DFT results

[PBEsol+DMFT] Mo2RhAl (space group P4/mmm, #123): largest persistent d-electron local moment in the paramagnet = 0.092 μ_B, largest instantaneous d-electron local moment = 1.763 μ_B, quasiparticle mass enhancement 1/Z = 1.126
[HSE] Ba3O2Se (space group P-3m1), on the lattice of Ba3O2S: calculated Eg (direct) = 2.715 eV
[r²SCAN] Ba2CaZnC4O12 (space group Pm, #6) (remark: without LO-TO splitting): highest phonon wavenumber at q = 0 (without LO–TO splitting) = 1575 cm^-1
[HSE] TiTaVRh (space group F-43m, #216): calculated band gap Eg = 0.0 eV
[HSE] Lu3Ni2Au (space group P4/mmm, #123): wavenumber of the lowest-lying optical phonon at the Brillouin zone centre (negative if imaginary) = 45.09 cm^-1
[LDA] La2NiCuC (space group P4/mmm, #123), on the lattice of La2NiZnC: DOS within ~0.2 eV of EF = 0.794 states/eV per atom, largest local spin magnetic moment μ_spin = 0.000 μ_B
[r²SCAN] NbAsS (space group Immm, #71), +3% uniaxial strain along [001]: mean atomic volume = 18 Å³ per atom
[r2SCAN+D3(BJ)] ZnHfO3 (space group R-3, #148): mean atomic volume = 11 Å³ per atom